DFT results

formula, space group, case, theory, remark, result
rhombohedral WSeTe, "R3m, no. 160", -, PBE+D3(BJ), -, ΔEf -0.3 eV per atom
trigonal CoZnO2, "P3m1, no. 156", -2% equibiaxial strain in (0001), GGA-PBEsol, not the ground state, mean magnitude of the group velocity on the Fermi surface 1.284 10⁵ m/s; spin polarization near the Fermi level -51.18 %; largest atomic spin magnetic moment 2.308 μB